Calculated properties

Compound	Symmetry	Method	Result
Sc5Ni	C2/m	DFT-LDA	E$_{form}$ -0.1 eV per atom
Ni3CuIn2	P3m1	optB88-vdW	DOS within ~0.2 eV of E$_{F}$ 0.871 states/eV per atom